crystal & system & functional & result \\
\hline
gaseous Co(CO)(NO)(CNMe) & name: carbonyl(methyl isocyanide)(nitrosyl)cobalt & ωB97X-D3(BJ) & energy of zero-point vibrations 1.706 eV \\
gaseous PtBr(CO) & name: bromo(carbonyl)platinum & ωB97X-D3(BJ) & energy of zero-point vibrations 0.244 eV; lowest harmonic wavenumber ν̃_min 63 cm⁻¹; highest harmonic frequency 2197 cm⁻¹ \\
gaseous TeHMe⁺ & doublet, cation of: hydrido(methyl)tellurium & ωB97X-D3(BJ) & energy of zero-point vibrations 1.175 eV; lowest harmonic wavenumber ν̃_min 160 cm⁻¹; highest harmonic frequency 3211 cm⁻¹ \\
gaseous GeH2(AsH3)⁻ & doublet, rearranged, anion of: (arsine)dihydridogermanium & ωB97X-D3(BJ) & energy of zero-point vibrations 0.900 eV; lowest harmonic wavenumber ν̃_min 53 cm⁻¹; highest harmonic frequency 2249 cm⁻¹ \\
gaseous SiEt(OMe)3⁺ & doublet, cation of: ethyltrimethoxysilane & ωB97X-D3(BJ) & energy of zero-point vibrations 5.262 eV \\
gaseous PdMe⁺ & singlet, cation of: methylpalladium & ωB97X-D3(BJ) & energy of zero-point vibrations 0.954 eV; lowest harmonic wavenumber ν̃_min 570 cm⁻¹; highest harmonic frequency 3166 cm⁻¹ \\
gaseous SiBr(NMe2) & name: bromo(dimethylamido)silicon & ωB97X-D3(BJ) & energy of zero-point vibrations 2.315 eV \\
gaseous SnH2(NHMe2) & name: (dimethylamine)dihydridotin & ωB97X-D3(BJ) & energy of zero-point vibrations 2.941 eV \\
gaseous Co(CO)2⁺ & triplet, cation of: dicarbonylcobalt & ωB97X-D3(BJ) & energy of zero-point vibrations 0.426 eV; lowest harmonic wavenumber ν̃_min 74 cm⁻¹; highest harmonic frequency 2337 cm⁻¹ \\
gaseous CFCl2Br & name: bromodichlorofluoromethane & ωB97X-D3(BJ) & energy of zero-point vibrations 0.300 eV; lowest harmonic wavenumber ν̃_min 207 cm⁻¹; highest harmonic frequency 1116 cm⁻¹ \\
gaseous InMe(OtBu)⁺ & singlet, cation of: (tert-butoxo)(methyl)indium & ωB97X-D3(BJ) & energy of zero-point vibrations 4.413 eV \\
gaseous Rh(iPr-amd)(CO)2⁺ & doublet, cation of: dicarbonyl(N,N'-diisopropylacetamidinato)rhodium & ωB97X-D3(BJ) & energy of zero-point vibrations 7.141 eV \\